First-principles data

With ωB97M-V//ωB97X-D3(BJ), we obtain for gaseous FeOCl (name: chlorooxoiron) a Fe 3d character of the added electron's orbital in the geometry-optimised anion of 100 % and a r.m.s. radius of the attached electron's orbital in the geometry-optimised anion of 0.8 Å.
With ωB97M-V//ωB97X-D3(BJ), we obtain for gaseous Fe(CO)3(N2) (name: tricarbonyl(dinitrogen)iron) a Fe 3d character of the added electron's orbital in the geometry-optimised anion of 51 %, a N 2p character of the added electron's orbital in the geometry-optimised anion of 17 %, a C 2p character of the added electron's orbital in the geometry-optimised anion of 16 %, an O 2p character of the added electron's orbital in the geometry-optimised anion of 8 %, a share of the attached electron's orbital in the relaxed anion not accounted for by the isolated atoms' occupied shells of 5 % and a r.m.s. radius of the attached electron's orbital in the geometry-optimised anion of 1.8 Å.
Calculations on gaseous FeBr(CO) (name: bromo(carbonyl)iron) with ωB97M-V//ωB97X-D3(BJ) (remark: spin-contaminated) yield a Fe 3d character of the added electron's orbital in the geometry-optimised anion of 56 %, a Fe 4s character of the added electron's orbital in the geometry-optimised anion of 41 % and a r.m.s. radius of the attached electron's orbital in the geometry-optimised anion of 1.5 Å.
Calculations on gaseous FeF3 (name: iron trifluoride) with ωB97M-V//ωB97X-D3(BJ) yield a Fe 3d character of the added electron's orbital in the geometry-optimised anion of 83 %, a Fe 4s character of the added electron's orbital in the geometry-optimised anion of 14 % and a r.m.s. radius of the attached electron's orbital in the geometry-optimised anion of 1.0 Å.
With ωB97M-V//ωB97X-D3(BJ), we obtain for gaseous FeI2(CO)3 (name: tricarbonyldiiodoiron) a Fe 3d character of the added electron's orbital in the geometry-optimised anion of 70 %, an I 5p character of the added electron's orbital in the geometry-optimised anion of 17 %, a C 2p character of the added electron's orbital in the geometry-optimised anion of 4 % and a r.m.s. radius of the attached electron's orbital in the geometry-optimised anion of 1.6 Å.
With ωB97M-V//ωB97X-D3(BJ), we obtain for gaseous Fe(CO)(NO)2 (name: carbonyldinitrosyliron) (remark: spin-contaminated) a Fe 3d character of the added electron's orbital in the geometry-optimised anion of 84 %, a Fe 4s character of the added electron's orbital in the geometry-optimised anion of 14 % and a r.m.s. radius of the attached electron's orbital in the geometry-optimised anion of 1.1 Å.
With ωB97M-V//ωB97X-D3(BJ), we obtain for gaseous FeI2(CO)2 (name: dicarbonyldiiodoiron) a Fe 3d character of the added electron's orbital in the geometry-optimised anion of 64 %, an I 5p character of the added electron's orbital in the geometry-optimised anion of 14 %, a C 2p character of the added electron's orbital in the geometry-optimised anion of 12 %, an O 2p character of the added electron's orbital in the geometry-optimised anion of 7 % and a r.m.s. radius of the attached electron's orbital in the geometry-optimised anion of 1.7 Å.
With ωB97M-V//ωB97X-D3(BJ), we obtain for gaseous Fe(chd)(CO)2 (name: dicarbonyl(1,3-cyclohexadiene)iron) a Fe 3d character of the added electron's orbital in the geometry-optimised anion of 56 %, a C 2p character of the added electron's orbital in the geometry-optimised anion of 26 %, an O 2p character of the added electron's orbital in the geometry-optimised anion of 13 % and a r.m.s. radius of the attached electron's orbital in the geometry-optimised anion of 1.6 Å.
With ωB97M-V//ωB97X-D3(BJ), we obtain for gaseous Fe(C2Me2)(CO)3 (name: (2-butyne)tricarbonyliron) a Fe 3d character of the added electron's orbital in the geometry-optimised anion of 63 %, a C 2p character of the added electron's orbital in the geometry-optimised anion of 18 %, a C 2s character of the added electron's orbital in the geometry-optimised anion of 10 %, a share of the attached electron's orbital in the relaxed anion not accounted for by the isolated atoms' occupied shells of 5 % and a r.m.s. radius of the attached electron's orbital in the geometry-optimised anion of 1.5 Å.